First-principles data

## Si/Si0.6875Ge0.1875Sn0.125 on Si(001)
HSE06 + spin-orbit coupling results
electron barrier from the first layer into the second: 0.0296 eV
hole barrier from the first layer into the second: -0.643 eV
calculated first layer's gap: 1.12 eV
calculated second layer's gap: 0.510 eV

## YGe3(001)/InSe(0001) [P6_3/mmc] stack
r2SCAN+rVV10 results
remark: this method failed a lab check: work of separation
work of separation: 0.447 J/m²